{"compound": "rhombohedral Ti₆GaC", "space_group": "R-3", "method": "r2SCAN meta-GGA", "calculated bandgap [eV]": 0.0}
{"compound": "rhombohedral Ti₃Nb₂Mn₅", "space_group": "R-3m", "system": "spin polarisation off", "method": "r2SCAN meta-GGA", "ΔEf [eV per atom]": 0.0}
{"compound": "tetragonal Fe₅Si₃", "space_group": "I4₁/amd", "experiment": "Fe5Si3 (P63/mcm): density 6.474 g/cm³ (X-ray)", "method": "r2SCAN meta-GGA", "crystal density [g/cc]": 7.27, "formation energy with respect to competing phases [meV atom⁻¹]": 46, "cohesive energy (E_coh) [eV per atom]": 4.87, "D(EF) [per eV per atom]": 0.39}
{"compound": "monoclinic Hf₂WO₇", "space_group": "P2₁", "method": "r2SCAN+rVV10", "calculated bandgap [eV]": 3.4}
{"compound": "monoclinic MoS", "space_group": "Pm", "method": "r2SCAN+rVV10", "crystal density [g/cc]": 6.16, "formation energy with respect to competing phases [meV atom⁻¹]": 45, "cohesive energy (E_coh) [eV per atom]": 5.24, "D(EF) [per eV per atom]": 0.18}
{"compound": "orthorhombic MoSi₃", "space_group": "Pmma", "method": "r2SCAN meta-GGA", "ΔEf [eV per atom]": -0.3}
{"compound": "W2Mo2Mn3", "space_group": "P6/mmm", "method": "DFT (PBEsol)", "ΔEf [eV per atom]": 0.0}
{"compound": "tetragonal CuAlNF", "space_group": "I-42d", "method": "r2SCAN meta-GGA", "net magnetization [μB/atom]": 0.0}
{"compound": "orthorhombic Mg₂CrO₃(OH)₂", "space_group": "Pbcm", "method": "r2SCAN+rVV10", "maximum local magnetic moment [μ_B]": 1.38, "magnetization [T]": 0.00}
{"compound": "MgAl2SiO6", "space_group": "P-1", "method": "r2SCAN meta-GGA", "calculated lowest direct bandgap [eV]": 5.59}
{"compound": "Sr2LaYFe2Al2O11", "space_group": "P4/mmm", "method": "r2SCAN+U", "crystal density [g/cc]": 5.44, "formation energy with respect to competing phases [meV atom⁻¹]": 78}
{"compound": "trigonal AgBi₂Te₄", "space_group": "P-3m1", "method": "r2SCAN+rVV10", "crystal density [g/cc]": 7.78, "formation energy with respect to competing phases [meV atom⁻¹]": 145, "cohesive energy (E_coh) [eV per atom]": 2.67, "D(EF) [per eV per atom]": 0.74}
{"compound": "monoclinic Cu₂NbO₃", "space_group": "P2/c", "method": "r2SCAN meta-GGA", "crystal density [g/cc]": 6.21, "formation energy with respect to competing phases [meV atom⁻¹]": 50, "cohesive energy (E_coh) [eV per atom]": 5.55, "D(EF) [per eV per atom]": 0.15}
{"compound": "tetragonal FeRuPd₂Al₄", "space_group": "P4/mmm", "method": "r2SCAN meta-GGA", "ΔEf [eV per atom]": -0.7}
{"compound": "orthorhombic Ti₄Mn₄Al", "space_group": "Pmma", "method": "DFT (PBEsol)", "ΔEf [eV per atom]": -0.3}
{"compound": "Co3TiS5", "space_group": "Cm", "method": "r2SCAN+rVV10", "crystal density [g/cc]": 3.99, "formation energy with respect to competing phases [meV atom⁻¹]": 123, "cohesive energy (E_coh) [eV per atom]": 4.66, "D(EF) [per eV per atom]": 0.39}
{"compound": "monoclinic TiVN₂", "space_group": "C2/c", "method": "r2SCAN meta-GGA", "frequency of the softest optical mode at the Brillouin-zone center [cm-1]": 147, "maximum phonon frequency ω_max at the Gamma point (no NAC) [cm-1]": 617}
{"compound": "triclinic NbSeF₂", "space_group": "P-1", "method": "r2SCAN+rVV10", "volume [Å³/atom]": 18}
{"compound": "monoclinic Sr₂MoOS₃", "space_group": "Pc", "method": "r2SCAN meta-GGA", "net magnetization [μB/atom]": 0.0}
{"compound": "orthorhombic Ta₂NiH₃", "space_group": "Pna2₁", "method": "r2SCAN meta-GGA", "bulk modulus B [GPa]": 224}
{"compound": "monoclinic ZnRh₂SnO₆", "space_group": "Cm", "method": "r2SCAN+rVV10", "crystal density [g/cc]": 7.14, "formation energy with respect to competing phases [meV atom⁻¹]": 52, "cohesive energy (E_coh) [eV per atom]": 4.75, "D(EF) [per eV per atom]": 0.02}
{"compound": "hexagonal Cu₃SnO₅", "space_group": "P6₃/mmc", "method": "r2SCAN+rVV10", "volume [Å³/atom]": 11}
{"compound": "tetragonal Ta₁₂O₁₁", "space_group": "I4/mmm", "method": "r2SCAN meta-GGA", "ΔEf [eV per atom]": -2.0}
{"compound": "cubic Hg₂Te", "space_group": "F-43m", "method": "the learned potential PET-MAD, at its own relaxed structure and not DFT's", "V0 (MLIP-relaxed structure) [Å³/atom]": 30.92, "MLIP formation energy (MLIP-relaxed structures) [eV per atom]": 0.143, "ΔE_MLIP vs. competing phases (all phases MLIP-relaxed) [meV atom⁻¹]": 286}
{"compound": "SrNi2C2", "space_group": "C2", "method": "r2SCAN meta-GGA", "ΔEf [eV per atom]": -0.1}
{"compound": "hexagonal Ba₃ZrO₅", "space_group": "P6₃/mmc", "method": "r2SCAN meta-GGA", "ΔEf [eV per atom]": -2.9}
{"compound": "monoclinic NiV₂O₅", "space_group": "C2/c", "method": "r2SCAN+U", "remark": "the magnetic order is undecided", "maximum local magnetic moment [μ_B]": 1.69, "magnetization [T]": 0.49, "min(E_non-FM) − EFM [meV per magnetic atom]": 1}
{"compound": "tetragonal V₂RuAg", "space_group": "P4/mmm", "method": "r2SCAN meta-GGA", "volume [Å³/atom]": 15}
{"compound": "orthorhombic La₂VTe₄", "space_group": "Pbam", "method": "r2SCAN+rVV10", "ΔEf [eV per atom]": -1.4}
{"compound": "Ti4NbAl", "space_group": "Pmma", "method": "r2SCAN meta-GGA", "bulk modulus B [GPa]": 128}
{"compound": "triclinic Ba₃LaWAs₅", "space_group": "P-1", "method": "r2SCAN meta-GGA", "crystal density [g/cc]": 5.60, "cohesive energy (E_coh) [eV per atom]": 4.37}
{"compound": "Mg4CdS5", "space_group": "I-4m2", "method": "r2SCAN meta-GGA", "volume [Å³/atom]": 23}